Q: What does GGA-PBEsol give for a CoCu(100) slab (No. 12) (t_film = 8.2 Å)?
A: The work function is 4.41 eV.

As measured, NiSi (Pnma) has a formation enthalpy of -20.5 kcal/mol (298 K, listed as formation energy).
Q: What does GGA-PBE give for MnP-type NiSi (Pnma) (remark: doubtful: it includes the strain energy of another functional's geometry)?
A: The energy of formation is -0.49 eV/atom.

In experiments on TiO2 (rutile, P42/mnm), the mean surface energy is 2.2 J/m² (anhydrous surface).
Task: estimate the RPBE+U result for a TiO2(010) slab (No. 62) (t_film = 9.2 Å) (remark: doubtful: it includes the strain energy of another functional's geometry).
Answer: surface energy 0.33 J/m2

Q: What does optB86b-vdW give for a Ba2OS(11-20) slab (No. 166) (t_film = 6.2 Å)?
A: The theoretical smallest direct gap is 1.587 eV.

Q: What does GGA-PBEsol give for SnGe (No. 69)?
A: The volume is 23.3 Å³/atom.

Task: estimate the GGA-PBE result for RbKZn2F6 (No. 225).
Answer: transverse speed of sound in a polycrystal 2.812 km/s and elastic Debye temperature 383.8 K

Q: What does MACE-MPA-0 (machine-learned potential) give for neutral interstitial La (La_i) in LaYNb2O8 (No. 5) (relative to the pure elements, supercell of 24 atoms)?
A: The defect formation energy is 2.65 eV.

Task: estimate the SevenNet-l3i5 (machine-learned potential) result for a neutral missing Al atom (v_Al) (site 2 of 3) in InAlPAs (No. 6) (relative to the pure elements, supercell of 24 atoms).
Answer: defect formation energy 2.85 eV